Computed values

## Lu2Si2O7 (C2/m, #12), Si-site Bi, 1 in 8
WC results
net spin magnetic moment per cell: 1 Bohr magnetons
maximum local spin moment: 0.332 Bohr magnetons

## Ag3TeSe3Br (R3m, #160), Se-site Bi, 1 in 12
r²SCAN results
net spin magnetic moment per cell: 1 Bohr magnetons
maximum local spin moment: 0.343 Bohr magnetons

## VWMoMn (F-43m, #216), neutral vanadium-on-Mn antisite defect, 32-atom cell
GGA-PBEsol results
remark: doubtful: the moment doesn't fit the electron count, so bands are partly filled on this k-mesh
net spin magnetic moment per cell: 0.652 Bohr magnetons
maximum local spin moment: 0.175 Bohr magnetons

## BaTlO6I (P312), neutral Cu interstitial, 27-atom cell
r2SCAN+D3(BJ)-ATM results
net spin magnetic moment per cell: 1 Bohr magnetons
maximum local spin moment: 0.639 Bohr magnetons

## Y6PdNi (Pmc21), Ti substituting for Y (site 2 of 4), 1 in 24
r²SCAN results
remark: doubtful: the moment doesn't fit the electron count, so bands are partly filled on this k-mesh
net spin magnetic moment per cell: 6.559 Bohr magnetons
maximum local spin moment: 1.374 Bohr magnetons

## Mg2Cd2SeTe3 (C2, #5), Te-site As (site 2 of 3), 1 in 12
r²SCAN results
net spin magnetic moment per cell: 1 Bohr magnetons
maximum local spin moment: 0.368 Bohr magnetons

## Rb2TeBr4I2 (I4/m, #87), Br-site Se, 1 in 20
GGA-PBEsol results
net spin magnetic moment per cell: 1 Bohr magnetons
maximum local spin moment: 0.433 Bohr magnetons

## MnAs2F12, neutral F vacancy (site 2 of 6) in a sheet, 45-atom cell
GGA-PBEsol results
net spin magnetic moment per cell: 14 Bohr magnetons
maximum local spin moment: 4.263 Bohr magnetons

## CdGa2Se2Te2 (C2, #5), Te-site As, 1 in 10
r²SCAN results
net spin magnetic moment per cell: 1 Bohr magnetons
maximum local spin moment: 0.403 Bohr magnetons

## In4Se3S (R3m), neutral In vacancy (site 4 of 4), 32-atom cell
LDA results
remark: doubtful
net spin magnetic moment per cell: 0.233 Bohr magnetons
maximum local spin moment: 0.080 Bohr magnetons

## α-RbN3, Rb-site Ra, 1 in 8
GGA-PBEsol results
remark: doubtful
net spin magnetic moment per cell: 0.171 Bohr magnetons
maximum local spin moment: 0.009 Bohr magnetons

## Hf3N4 (C2/m, #12), Hf-site Lu (site 2 of 2), 1 in 12
TPSSh results
remark: doubtful
net spin magnetic moment per cell: 0.500 Bohr magnetons
maximum local spin moment: 0.038 Bohr magnetons

## In4Ga3P3As4 (Cm, #8), neutral P-on-Ga antisite defect (site 1 of 3), 42-atom cell
WC results
remark: doubtful
net spin magnetic moment per cell: 0.186 Bohr magnetons
maximum local spin moment: 0.020 Bohr magnetons

## Ba2LaRuO6 (R-3, #148), Ru-site Ge, 1 in 4
r²SCAN results
remark: not the ground state
net spin magnetic moment per cell: 8 Bohr magnetons
maximum local spin moment: 1.619 Bohr magnetons

## hcp Co (P6_3/mmc, #194), Hf on a lattice site, 1 in 36
LDA results
remark: doubtful
net spin magnetic moment per cell: 52.1 Bohr magnetons

## CaIn2PbCl6 (R3, #146), neutral In interstitial, 30-atom cell
OFR2 results
net spin magnetic moment per cell: 0.985 Bohr magnetons
maximum local spin moment: 0.178 Bohr magnetons

## Ca2Al2O5 (Ima2, #46), Ca-site Bi, 1 in 8
GGA-PBEsol results
net spin magnetic moment per cell: 1 Bohr magnetons
maximum local spin moment: 0.146 Bohr magnetons

## tetragonal perovskite PbTiO3, Pb-site P, 1 in 8
r²SCAN results
net spin magnetic moment per cell: 1 Bohr magnetons
maximum local spin moment: 0.147 Bohr magnetons

## YCuO3 (Pnma), neutral O interstitial, 40-atom cell
r²SCAN results
net spin magnetic moment per cell: 0.000 Bohr magnetons

## Mg2NiBr6 (C2/m, #12), Br-site S (next to 2 Mg and 1 Ni), 1 in 18
rVV10 results
net spin magnetic moment per cell: 5 Bohr magnetons
maximum local spin moment: 1.412 Bohr magnetons

## In5Ga3P5Sb3 (P1, #1), Ga-site Ru (site 2 of 3), 1 in 6
SCAN0 results
remark: doubtful
net spin magnetic moment per cell: 0.500 Bohr magnetons
maximum local spin moment: 0.250 Bohr magnetons

## InGa6P5As2 (R3m, #160), neutral Ga vacancy (site 3 of 6), 42-atom cell
r²SCAN results
remark: doubtful: the moment doesn't fit the electron count, so bands are partly filled on this k-mesh
net spin magnetic moment per cell: 0.727 Bohr magnetons
maximum local spin moment: 0.056 Bohr magnetons

## Sc5In2GaN8 (Cm, #8), neutral In vacancy (site 2 of 2), 32-atom cell
HSE results
remark: doubtful
net spin magnetic moment per cell: 3 Bohr magnetons

## La2PdZnO6 (R-3, #148), neutral La vacancy, 30-atom cell
GGA-PBEsol results
net spin magnetic moment per cell: 2.997 Bohr magnetons
maximum local spin moment: 0.392 Bohr magnetons